{"formula": "θ-Al2O3", "sg": "C2/m", "case": "vacancy of O, on the O site with 3 Al neighbours at a mean 1.83 Å, net spin 1 μB at charge +1 and 0 μB at charge 0, in a metastable form at charge 0", "xc": "HSE06 + one-dimensional multiphonon theory", "remark": "one charge is never the lowest (negative U); other routes probably dominate; such values missed their lab check badly, and real capture can be far faster", "electron capture cross-section σn at 300 K via direct multiphonon emission, defect charge q = +1 before capture [cm²]": 4e-17, "electron capture cross-section σn at 150 K via direct multiphonon emission, defect charge q = +1 before capture [cm²]": 2.5e-17, "electron capture cross-section σn at 450 K via direct multiphonon emission, defect charge q = +1 before capture [cm²]": 1.1e-16, "Cn (300 K, direct multiphonon capture, defect charge q = +1 before capture) [cm³/s]": 7.5e-10, "activation energy of the electron capture cross-section near 300 K, charge state +1 [eV]": 0.05}
{"formula": "beta-SiC", "case": "substitutional Al impurity at the Si site, N↑ − N↓ equivalent to 1 μB at q = 0 and 0 μB at q = -1", "xc": "DD-r2SCAN + one-dimensional multiphonon theory with HSE06 coupling", "remark": "from an extrapolated curve; near or past the s-wave limit, so it only shows fast capture; such values missed their lab check badly, and real capture can be far faster", "direct nonradiative multiphonon hole capture cross section at T = 300 K, initial charge state -1 [cm²]": 8.5e-13}